Computed values

* Cd<sub>2</sub>Mn<sub>3</sub>O<sub>8</sub> [C2/m], S atom occupying an O lattice site (site 1 of 3), 1 in every 16 substituted: LDA (remark: not the ground state) net spin magnetic moment per cell 18 μ_B, maximum site-projected spin moment 3.005 μ_B